formula & symmetry & theory & remark & magnetic moment [μB per atom] \\
\hline
Li$_{2}$MnTe$_{2}$ & R3m & r2SCAN & - & 0.00 \\
Sc12Co2OsSnSi2 & Immm & r2SCAN & the magnetic order is undecided & 0.00 \\
Hf6C4S3 & P3m1 & r2SCAN & - & 0.00 \\
Zr8C7O2 & P-3m1 & r2SCAN & - & 0.00 \\
Ti$_{4}$Cu$_{15}$O & P$\bar{3}$ & r2SCAN & - & 0.00 \\
KInTe2 & I4/mcm & HSE06 & - & 0.00 \\
Sc7In3S12 & C2/c & r2SCAN+rVV10 & - & 0.00 \\
Ti2MoTe2S4 & R-3m & r2SCAN & - & 0.00 \\
Cs$_{3}$Li$_{2}$CuSeS$_{2}$ & Pmma & rev-vdW-DF2 & - & 0.00 \\
BaZr$_{2}$Ru$_{3}$PtAl$_{2}$ & P4/nmm & r2SCAN & - & 0.00 \\
AcCo$_{2}$Si$_{2}$ & P4/nmm & r2SCAN & - & 0.00 \\
beta-Si3N4 & P63/m & r2SCAN+rVV10 & - & 0.00 \\
Ge53Te & F-43m & r2SCANh & - & 0.00 \\
CsDyTe$_{2}$ & R$\bar{3}$m & HSE06 & 4f moments left out & 0.00 \\
CuPdVO$_{6}$ & P$\bar{4}$2$_{1}$m & r2SCAN & - & 0.00 \\
CsCu$_{3}$Co$_{4}$Ge$_{2}$O$_{12}$ & C2/m & r2SCAN+U & - & 0.00 \\
Ce$_{2}$Os$_{3}$Si & R$\bar{3}$m & r2SCAN & - & 0.00 \\
Gd16Bi2O27 & C2/m & r2SCAN & the magnetic order is undecided & 0.31 \\
orthorhombic CuMgO2 & No. 67 & r2SCAN+U+rVV10 & - & 0.00 \\
KBeAs & P4/nmm & r2SCAN+rVV10 & - & 0.00 \\
BaSrZnGaPO3 & P4/nmm & HSE06+D3 & - & 0.00 \\
thoria & P4$_{2}$/mnm & r2SCAN+rVV10 & - & 0.00 \\
CaBi$_{2}$O$_{5}$ & Pbca & r2SCAN & - & 0.00 \\
Ba$_{5}$MgSc$_{2}$W$_{2}$O$_{15}$ & R$\bar{3}$m & HSE06 & - & 0.00 \\
YAgSe2 & Pnma & r2SCAN & - & 0.00 \\
AgScV$_{2}$O$_{7}$ & P2$_{1}$/c & HSE06 & - & 0.00 \\
Pd$_{5}$Pb & P6/mmm & r2SCAN & - & 0.00 \\
NbAsO4 & P21/c & r2SCAN+rVV10 & - & 0.00 \\
hexagonal Hf2TlN & No. 194 & r2SCAN+rVV10 & - & 0.00 \\
Ca3Cd2O5 & R-3m & r2SCAN+rVV10 & - & 0.00 \\
Ca$_{3}$Pb$_{4}$S$_{7}$ & R3 & r2SCAN+rVV10 & - & 0.00 \\
Li$_{2}$Mg$_{2}$Hg$_{3}$Al$_{2}$S$_{9}$ & Cm & r2SCAN+rVV10 & - & 0.00 \\